Pd2Au2Zn (I4/mmm) | BEEF-vdW | average DOS within approximately ±0.2 eV of the Fermi level 0.258 states/eV per atom
MgCu₄In (No. 216) | WC | average DOS within approximately ±0.2 eV of the Fermi level 0.440 states/eV per atom
LaPdGaSn (No. 160), at the lattice parameters of LaPdGaAl | optB88-vdW | average DOS within approximately ±0.2 eV of the Fermi level 0.526 states/eV per atom | average electron speed at the Fermi level 5.032 10⁵ m/s
CaTiGa (No. 129), at the lattice parameters of CaScGa | HSE06 | average DOS within approximately ±0.2 eV of the Fermi level 0.377 states/eV per atom
Au₂CuSn (No. 160) | HSE06 | average DOS within approximately ±0.2 eV of the Fermi level 0.268 states/eV per atom | average electron speed at the Fermi level 12.10 10⁵ m/s
TaIrSi₂ (No. 26) | r2SCAN | average DOS within approximately ±0.2 eV of the Fermi level 0.280 states/eV per atom
Zr₂NbMoN₄ (No. 25) | r2SCAN | average DOS within approximately ±0.2 eV of the Fermi level 0.432 states/eV per atom
Hf₂Pt₂ZnHg (No. 12), (001) biaxial strain, ε = +1.6% | PBEsol | average DOS within approximately ±0.2 eV of the Fermi level 0.395 states/eV per atom | E_strain 6.937 meV per atom | ⟨σ∥⟩ (tension positive) 3.846 GPa
MoIrGeSi (No. 99) | r2SCAN+SOC | average DOS within approximately ±0.2 eV of the Fermi level 0.537 states/eV per atom | average electron speed at the Fermi level 4.892 10⁵ m/s
MgZrZn (No. 129) | HSE06 | average DOS within approximately ±0.2 eV of the Fermi level 0.494 states/eV per atom
BaPdO3 (Pm-3m) | HSE06 | average DOS within approximately ±0.2 eV of the Fermi level 0.318 states/eV per atom
TiTe2S (P21/m) | r2SCAN+D3(BJ) | average DOS within approximately ±0.2 eV of the Fermi level 0.247 states/eV per atom
AgRu₇ (No. 123) | HSE12 | average DOS within approximately ±0.2 eV of the Fermi level 0.725 states/eV per atom | G_Hill 158.8 GPa | Young's modulus (Voigt–Reuss–Hill average) 400.0 GPa | single-crystal elastic constant C11 595.7 GPa | single-crystal elastic constant C12 70.65 GPa | single-crystal elastic constant C13 193.9 GPa
TiS (P63/mmc), -2.4% biaxial strain in the (10-10) plane | r2SCAN+rVV10 (remark: doubtful: the average over energy may be far from the value at the Fermi level itself, and can even change the other way) | average DOS within approximately ±0.2 eV of the Fermi level 0.580 states/eV per atom
Ti₃S₃Se₂Te (No. 146), at 1 GPa | vdW-DF-C09 | average DOS within approximately ±0.2 eV of the Fermi level 0.341 states/eV per atom
HfZrCSe (No. 186) | r2SCAN+SOC | average DOS within approximately ±0.2 eV of the Fermi level 0.182 states/eV per atom
CaAg₅ (No. 191) | PBEsol | average DOS within approximately ±0.2 eV of the Fermi level 0.392 states/eV per atom | ħω_p (directional average) 6.975 eV | free-carrier plasma energy in the ab plane 6.103 eV | Drude plasma frequency for light polarized along c 8.454 eV | directionally averaged resistivity–mean free path product 10.56 10⁻¹⁶ Ω m² | in-plane ρλ product 13.07 10⁻¹⁶ Ω m²
Heusler ZrPd₂Al (No. 225), +3% equibiaxial strain in (001), other strain components zero | SCAN | average DOS within approximately ±0.2 eV of the Fermi level 0.641 states/eV per atom | average electron speed at the Fermi level 4.401 10⁵ m/s | E_strain 29.03 meV per atom | ⟨σ∥⟩ (tension positive) 9.029 GPa
Nb₂Mo₃ (No. 166), at 4 GPa | PBEsol | average DOS within approximately ±0.2 eV of the Fermi level 0.574 states/eV per atom
Al₂In₂NAsSb₂ (No. 42) | PBEsol | average DOS within approximately ±0.2 eV of the Fermi level 0.112 states/eV per atom | G_Hill 25.04 GPa | Young's modulus (Voigt–Reuss–Hill average) 66.65 GPa | Voigt-Reuss-Hill Poisson ratio ν_VRH 0.331 | aggregate compressional wave velocity VP 4.324 km s⁻¹ | shear sound speed (polycrystalline) 2.175 km s⁻¹
MoSi2-type Au₂Al (No. 139), (001) biaxial strain, ε = -1% | PBEsol+SOC | average DOS within approximately ±0.2 eV of the Fermi level 0.235 states/eV per atom | average electron speed at the Fermi level 11.17 10⁵ m/s | E_strain 1.640 meV per atom | ⟨σ∥⟩ (tension positive) -1.536 GPa
Ni₃AgN (No. 221) | HSE06 | average DOS within approximately ±0.2 eV of the Fermi level 0.297 states/eV per atom | spin polarisation near the Fermi level -23.93 % | maximum local spin moment 0.540 Bohr magnetons
LaAgZnAl₂ (No. 119) | SOGGA | average DOS within approximately ±0.2 eV of the Fermi level 0.413 states/eV per atom
La₃Hg₂ (No. 139) | r2SCAN+SOC | average DOS within approximately ±0.2 eV of the Fermi level 1.264 states/eV per atom
Ta2Zr2GeSi (P4mm) | r2SCAN | average DOS within approximately ±0.2 eV of the Fermi level 0.629 states/eV per atom
Ti₂Zr₂GeSi (No. 99) | rev-vdW-DF2 (remark: doubtful: the average over energy may be far from the value at the Fermi level itself, and can even change the other way) | average DOS within approximately ±0.2 eV of the Fermi level 0.820 states/eV per atom
CrFe₄Pt (No. 216) | HSEsol | average DOS within approximately ±0.2 eV of the Fermi level 0.220 states/eV per atom | spin polarisation near the Fermi level 18.54 % | maximum local spin moment 3.735 Bohr magnetons
RuAu₃ (No. 65), at the lattice parameters of RuRh₃ | LDA | average DOS within approximately ±0.2 eV of the Fermi level 0.810 states/eV per atom | average electron speed at the Fermi level 3.858 10⁵ m/s
Ti₃IrRh₂ (No. 123) | r2SCAN | average DOS within approximately ±0.2 eV of the Fermi level 1.026 states/eV per atom
BaMnAs (P4/nmm) | rVV10 | average DOS within approximately ±0.2 eV of the Fermi level 0.689 states/eV per atom | spin polarisation near the Fermi level -38.20 % | maximum local spin moment 2.012 Bohr magnetons
BaZnGe (No. 194), +2.4% equibiaxial strain in (0001), other strain components zero | HSE06 | average DOS within approximately ±0.2 eV of the Fermi level 0.083 states/eV per atom | E_strain 11.12 meV per atom | ⟨σ∥⟩ (tension positive) 2.532 GPa
SbB₃As₄ (No. 115) | BEEF-vdW | average DOS within approximately ±0.2 eV of the Fermi level 0.225 states/eV per atom